Within r2SCAN+rVV10, SiH3(NiPr2) on O-precovered Ir(111) (quarter monolayer, fcc hollows, 2×2 periodicity) (coverage 0.98 × 10¹⁴ cm⁻², molecular state) (remark: at best metastable, as a reacted form is lower in r2SCAN+rVV10) is found to have a shortest bond from adsorbate H to surface Ir of 2.17 Å, a largest change in C-H bond length on adsorption of 0.028 Å, a largest change in Si-H bond length on adsorption of -0.012 Å and a largest change in Si-N bond length on adsorption of 0.010 Å.